{"formula": "β-Si3N4", "sg": "P63/m", "case": "Si on N's site next to a vacancy of N, charge +1, spin 1/2, on the N site with 3 Si at a mean 1.73 Å and the N site with 3 Si at a mean 1.74 Å, about C1 symmetry, nucleus: Si with 3 N at 1.73 Å, with the most spin", "xc": "DD-PBE0 on HSE06 geometries", "remark": "the isotropic part lacks core polarization", "A_iso(²⁹Si) [MHz]": -437, "A_dip(²⁹Si) (A∥ = A_iso + 2A_dip) [MHz]": -34.7}